| crystal | space group | case | theory | result |
|---|---|---|---|---|
| HfIrZn | Pnma, No. 62 | - | r²SCAN | magnetization M 0.00 μB/atom |
| LiAsTeO6 | P-31c, No. 163 | - | r²SCAN | V/N 11.2 A^3/atom |
| CsMo3Se3 | P63/m, No. 176 | - | r²SCAN | bulk modulus B_0 31 GPa |
| Rb2Au5In3 | C2/m | - | r²SCAN | formation energy from the elements -0.32 eV atom⁻¹ |
| zinc-blende aluminum antimonide | - | - | derived from r2SCAN and from the RPA on formation and cohesion (on r2SCAN's orbitals) | random-phase approximation energy of formation relative to the DFT value -0.06 eV atom⁻¹ |
| (110)-oriented silver metaborate surface | Cc, No. 9 | - | r²SCAN | surface energy 0.39 J m-2 |
| β-calcium nitride | - | - | r2SCAN+rVV10 | bulk modulus B_0 79 GPa |
| (110)-oriented KSbO3-type Bi3Ir3O11 surface | - | - | r²SCAN | surface energy 1.25 J m-2 |
| Mn7PdN2 | P4/mmm, No. 123 | - | r²SCAN | ρ 6.82 g/cm^3; energy relative to competing phases 6 meV/atom; E_coh 4.05 eV atom⁻¹; total density of states (TDOS) at E_F 0.39 per eV per atom |
| Mn7F16 | R-3, No. 148 | double counting: fixed, bands: pbesol, kelvin: 600 | PBEsol+DMFT at 600 K with a fixed double counting | magnetic-ion contribution to the states at the poorer edge of the DMFT gap (0 if there is no gap or a wide band sets it) 2 % |
| Mg2C | Fm-3m | - | the RPA on formation and cohesion (on r2SCAN's orbitals) | atomisation energy per atom within the random phase approximation (RPA) 3.20 eV atom⁻¹; RPA-calculated E_form 0.08 eV atom⁻¹ |
| Sr6Y2Al4O15 | P2/c, No. 13 | gap: G0W0 | G₀W₀@r2SCAN | theoretical lowest direct QP bandgap (G0W0, before subtracting the exciton binding energy) 6.77 eV |